When intermetallic Rh2ZnIn (No. 225) is calculated with DFT (r2SCAN), the L* value is 78, the CIELAB a* is -2, the CIELAB b* is 3 and the chroma (C*_ab) is 4. We ran DFT (r2SCAN) on intermetallic AgAuSn2 (No. 160) and found that its L* value is 90, its CIELAB a* is 1, its CIELAB b* is 6 and its chroma (C*_ab) is 6. When intermetallic NbNiAu (No. 12) is calculated with DFT (r2SCAN), the L* value is 79, the CIELAB a* is 0.00, the CIELAB b* is 0.00 and the chroma (C*_ab) is 0.00. When the zirconium gold indium carbide Zr4AuInC2 (No. 187) is calculated with DFT (r2SCAN), the L* value is 72, the CIELAB a* is 3, the CIELAB b* is 1 and the chroma (C*_ab) is 4.